Computed values

Calculations on ordered Sb-for-As substitution (1 per 4 As sites) in GaAs (No. 216) (electrically neutral P-43m cell of Ga4As3Sb, tensile test along [111], fully relaxed apart from the imposed strain) with r²SCAN yield a d_min(Ga–As) at peak stress (neighbor pairs of the unstrained lattice) of 2.49 Å, a largest separation of initially neighbouring gallium and arsenic atoms at the highest stress reached of 2.88 Å, a d_min(Ga–Sb) at peak stress (neighbor pairs of the unstrained lattice) of 2.62 Å and a largest separation of initially neighbouring gallium and antimony atoms at the highest stress reached of 2.88 Å.